Computed values

crystal  case  method  remark  binding energy E<sub>b</sub> of the gallium 2p3/2 level with respect to the vacuum level of the surface without adsorbates (calibrated to one measured line) [eV]
pristine GaN(10-10)  surface Ga atom (bonded to 3 N, and to N of the adsorbate; level with the adsorbate-free surface's top heavy atom; Ga-N 1.91 to 1.96 Å, Ga-adsorbate N 2.03 Å) beside the adsorbed product of the step NH3 → NH2* + H* (NH3 dissociates at a bond to H), at a coverage of 1.01/nm²  HSE06 ΔSCF on r²SCAN+rVV10 geometries  its lab check passed, but had no case like this; its calibration, in a metal, may not carry over; the product may have lower forms  1122.38